Computed values

## MoPt₂Cu (P4/mmm), tungsten at the molybdenum position (W_Mo), substitution level 1/8
DFT-PBEsol results
average DOS within approximately ±0.4 eV of the Fermi level: 0.574 states/eV per atom